First-principles data

Compound, Symmetry, System, Method, Density of states N(E) averaged over approximately EF ± 0.2 eV [states/eV per atom]
NiCo2Si6, P-3m1, at 5 GPa, DFT (LDA), 0.231